Computed values

We ran HSE06 on a scandium-for-zirconium substitution neighboring an yttrium-for-zirconium substitution in monoclinic zirconia (P21/c, no. 14) (charge -1, spin 1/2, about C1 symmetry, nucleus: Zr with 7 O at 2.06 to 2.29 Å, 4.88 Å from the atom with the most spin) (remark: this charge is never the stable one; the isotropic part is numerically unsure by about 3 MHz; the isotropic part lacks core polarization) and found that its isotropic ⁹¹Zr hyperfine coupling a is -0.91 MHz.
When a silicon-for-hafnium substitution neighboring a tungsten-for-hafnium substitution in ordered Hf0.5Zr0.5O2 (Pc, no. 7) (polar orthorhombic phase, Hf and Zr in alternate (001) planes, charge -1, spin 3/2, about C1 symmetry, nucleus: Zr with 7 O at 2.05 to 2.28 Å, 3.42 Å from the atom with the most spin) is calculated with PBEsol on HSE06 geometries (remark: hardly checked against measurements for such a metal; the isotropic part is numerically unsure by about 3 MHz; the isotropic part lacks core polarization), the isotropic ⁹¹Zr hyperfine coupling a is -5.07 MHz.